Computed values

Within HSE06, the (11-20) Au2Ga2ScY surface [P-3m1] (film thickness 4.4 Å) is found to have a N(E) within ~0.2 eV of E_F of 0.580 states/eV per atom.
The (010) surface of MnFe4Ni [Amm2] (5.7 Å film) was studied in PBEsol, where its N(E) within ~0.2 eV of E_F equals 1.245 states/eV per atom, its spin polarisation of the electronic states near the Fermi level equals -18.24 % and its largest local magnetic moment (spin contribution) equals 3.791 μ_B.
the (10-10) SnYbZn surface [P6_3mc] (film thickness 15.9 Å) was studied in HSE06 (remark: doubtful), where its N(E) within ~0.2 eV of E_F equals 0.359 states/eV per atom.
the (1 0 0) NiSiZr surface [Imm2] (film thickness 3.9 Å) was studied in PBEsol, where its N(E) within ~0.2 eV of E_F equals 1.142 states/eV per atom.
Within LDA, a film, in (001) orientation, of CaGe4In2Ir4 (~13 Å thick, indexed on the ordered crystal's axes, outermost Ge replaced by Sn) is found to have a N(E) within ~0.2 eV of E_F of 0.420 states/eV per atom.
Within TASK, tungsten digermanide [I4/mmm] is found to have a N(E) within ~0.2 eV of E_F of 0.158 states/eV per atom and a ⟨v_F⟩ of 5.037 10⁵ m/s.
Within PBEsol, the (11-20) Ba2BiCaO6 surface [R-3] (film thickness 6.1 Å) is found to have a N(E) within ~0.2 eV of E_F of 1.129 states/eV per atom.
the (1 1 0) AlCoRuTi surface [F-43m] (film thickness 10.4 Å) was studied in r2SCAN, where its N(E) within ~0.2 eV of E_F equals 0.510 states/eV per atom.
A film, in (001) orientation, of GeTe4Y5 (~9 Å thick, outermost Y replaced by Sc) was studied in HSE06, where its N(E) within ~0.2 eV of E_F equals 0.386 states/eV per atom.
the (0 1 0) Ag2InSSe2 surface [Cc] (film thickness 6.2 Å) was studied in r2SCAN+D3(BJ)-ATM, where its N(E) within ~0.2 eV of E_F equals 0.785 states/eV per atom.
Within BEEF-vdW, the (1 0 0) Nb4Si3Ta surface [I4/mcm] (film thickness 10.0 Å) is found to have a N(E) within ~0.2 eV of E_F of 0.814 states/eV per atom.
Al2NbTa2 [P4/mbm] was studied in LDA, where its N(E) within ~0.2 eV of E_F equals 0.360 states/eV per atom.
Within HISS, the (11-20) AuBa2Mg surface [R3m] (film thickness 9.5 Å) is found to have a N(E) within ~0.2 eV of E_F of 0.753 states/eV per atom.
Within LDA, a film, in (10-10) orientation, of nickel monogermanide (~10 Å thick, outermost Ni replaced by Pd) is found to have a N(E) within ~0.2 eV of E_F of 0.594 states/eV per atom.
BaCu2Si [P6_3/mmc] was studied in PBEsol, where its N(E) within ~0.2 eV of E_F equals 0.394 states/eV per atom, its G_VRH equals 30.03 GPa, its E_Hill equals 78.17 GPa, its elastic stiffness coefficient c11 equals 161.7 GPa, its elastic stiffness coefficient c12 equals 52.29 GPa and its elastic stiffness coefficient c13 equals 19.65 GPa.
Within r2SCAN, the (1 0 0) Ba2Ca4Sr3 surface [C2/m] (film thickness 8.3 Å) is found to have a N(E) within ~0.2 eV of E_F of 1.385 states/eV per atom.